- thermal ALD of Ru on Ru(101̄5) using Ru(acac)3 and H₂, doses: 10 Pa for 2 s then 100 Pa for 10 s, with 5 s purges, acac: acetylacetonate: a mean-field microkinetic model on rev-vdW-DF2 (worse than guessing on published processes) (remark: this model missed its lab check; every site acts as a step edge in the model; the precursor already loosens a ligand as it lands; the model has no sink for the precursor's carbon, so any that stays limits growth; no growth of Ru, with solid C favoured; that may be false, as this functional puts deposition too far uphill) net Ru growth per cycle at 300 °C 0.11 atoms/nm², net Ru growth per cycle at 400 °C 0.064 atoms/nm²